Computed values

When the SrCaH4 (1 0 0) surface (Pmn21, no. 31) (9.3 Å thick) is calculated with PBEsol, the CBM depth below vacuum is 1.28 eV. When a sheet of Ga4Te2SeS is calculated with LDA (remark: doubtful), the CBM depth below vacuum is 4.19 eV. We ran PBE on the In2GaAlAs4 (0 1 0) surface (Cm, no. 8) (6.2 Å thick) and found that its CBM depth below vacuum is 4.56 eV. We ran PBE+D3 on the InGaBi2 (11-20) surface (P3m1, no. 156) (7.0 Å thick) and found that its CBM depth below vacuum is 4.12 eV. When the Al4P2AsSb (0 1 0) surface (Cm, no. 8) (10.1 Å thick) is calculated with PBE, the CBM depth below vacuum is 4.52 eV. When a sheet of 2H-gallium monosulfide (number of layers: 1) is calculated with HSE06, the CBM depth below vacuum is 3.50 eV. When the wurtzite-derived magnesium germanium nitride (1 0 0) surface (5.6 Å thick) is calculated with HSE06@PBE, the CBM depth below vacuum is 3.20 eV. Measurements on SnO2 (P42/mnm) find an electron affinity of 4.5 eV. We ran HSE06 on the columbite-type tin(IV) oxide (0 1 0) surface (11.7 Å thick) and found that its CBM depth below vacuum is 6.05 eV. When a sheet of In2SeS (P3m1, no. 156) (number of layers: 1) is calculated with LDA (remark: doubtful), the CBM depth below vacuum is 4.76 eV. We ran PBEsol on a (0 1 0)-oriented surface of CaF2 (calcium difluoride) (Pnma, no. 62) (7.3 Å thick) and found that its CBM depth below vacuum is 0.85 eV. When a sheet of Sn4PbGe3Se8 is calculated with LDA (remark: doubtful), the CBM depth below vacuum is 3.66 eV. When the Ga2NAs (11-20) surface (P3m1, no. 156) (7.3 Å thick) is calculated with PBE, the CBM depth below vacuum is 4.42 eV. When the HgP4 (0 1 0) surface (P21/c, no. 14) (15.6 Å thick) is calculated with LDA, the CBM depth below vacuum is 4.69 eV. We ran PBEsol on a (100) film of ZnO (zinc monoxide) (approximately 11 Å thick) and found that its CBM depth below vacuum is 4.72 eV. When the (110) surface of TiSnS4 (Imma) (10.0 Å film) is calculated with r2SCAN, the CBM depth below vacuum is 5.33 eV. In the lab, SnS (Pnma) shows an electron affinity of 3.65 eV (single crystal, 300 K, XPS and IPES). When a (0 1 0)-oriented surface of SnS (stannous sulfide) (Pnma, no. 62) (4.0 Å thick) is calculated with HSE06@PBE, the CBM depth below vacuum is 3.74 eV. We ran LDA on the rhombohedral cadmium metastannate (0001) surface (4.9 Å thick) and found that its CBM depth below vacuum is 4.40 eV. We ran PBE on the GaAl3AsSb3 (11-20) surface (R3m, no. 160) (6.5 Å thick) and found that its CBM depth below vacuum is 4.79 eV. We ran PBEsol on the (11-20) surface of Al2PSb (P3m1) (12.3 Å film) and found that its CBM depth below vacuum is 4.03 eV. We ran vdW-DF-C09 on the (010) surface of Cu2InAlO4 (C2/m) (4.6 Å film) and found that its CBM depth below vacuum is 4.45 eV. In experiments on the (110) surface of GaAs (F-43m), the electron affinity is 4.07 eV (single crystal, (110) face, photoelectric threshold minus gap). When the (110) surface of zinc-blende GaAs (F-43m) (14.3 Å film) is calculated with HSE06@PBE, the CBM depth below vacuum is 3.89 eV. When the SrCaPBr (1 1 0) surface (P4/mmm, no. 123) (9.2 Å thick) is calculated with PBE, the CBM depth below vacuum is 2.07 eV. We ran PW91 on a sheet of Mo3WP4Br4 (remark: doubtful) and found that its CBM depth below vacuum is 3.21 eV. We ran HSE06 on a (1 0 0)-oriented surface of Mg2SnO4 (magnesium orthostannate) (Pbam, no. 55) (10.4 Å thick) and found that its CBM depth below vacuum is 4.38 eV. When the HgZnTe2 (11-20) surface (R3m, no. 160) (4.4 Å thick) is calculated with PBEsol, the CBM depth below vacuum is 3.51 eV. We ran HSE06 on the alpha-sodium aluminum dioxide (11-20) surface (R-3m, no. 166) (8.6 Å thick) and found that its CBM depth below vacuum is 1.61 eV. We ran revTPSS on the ferroelectric sodium nitrite (1 1 0) surface (6.1 Å thick) and found that its CBM depth below vacuum is 2.79 eV. When the (11-20) surface of GaAl3As3Bi (R3m) (6.2 Å film) is calculated with HSE06, the CBM depth below vacuum is 4.68 eV. When a (1 0 0)-oriented surface of NaBiS2 (sodium bismuth disulfide) (Fdd2, no. 43) (9.9 Å thick) is calculated with PBEsol, the CBM depth below vacuum is 3.87 eV. When a sheet of 2H-lead diiodide (2 layers thick) is calculated with LDA, the CBM depth below vacuum is 4.26 eV. We ran r2SCAN+D4 on a (11-20)-oriented surface of InF3 (indium trifluoride) (R-3c, no. 167) (13.5 Å thick) and found that its CBM depth below vacuum is 6.42 eV. We ran HSE06@PBE on the B4N3P (0 1 0) surface (Cm, no. 8) (5.5 Å thick) (remark: doubtful: the cells may differ in a second way, such as a distortion that only some of them made, so their differences needn't come from the stated change) and found that its CBM depth below vacuum is 2.49 eV.